Simulation summary

Q: What does rev-vdW-DF2 give for solid Zr(C17H29)(C7H7) (C17H29 has SMILES CC(C)c1c[c-](C(C)C)c(C(C)C)c1C(C)C, C7H7 has SMILES C1=CC=C[CH-]C=C1) (molecular crystal, space group P21/c, 4 formula units per primitive cell)?
A: The mean distance between bonded zirconium and carbon atoms is 2.425 Å, the shortest intermolecular carbon–hydrogen contact distance is 2.65 Å, the shortest intermolecular d(H···H) is 2.12 Å and the shortest intermolecular d(C···C) is 3.56 Å.

Task: estimate the rev-vdW-DF2 result for solid Zr(C13H15)(C7H7) (C13H15 has SMILES CC(C)(C)[c-]1ccc2ccccc21, C7H7 has SMILES C1=CC=C[CH-]C=C1) (molecular crystal, space group P21/c, 4 formula units per primitive cell).
Answer: mean distance between bonded zirconium and carbon atoms 2.418 Å, shortest intermolecular carbon–hydrogen contact distance 2.63 Å, shortest intermolecular d(H···H) 2.17 Å and shortest intermolecular d(C···C) 3.39 Å